Simulation summary

Task: estimate the HISS result for RuTa$_{5}$ (space group Cmmm, #65).
Answer: V/N 17.1 A^3/atom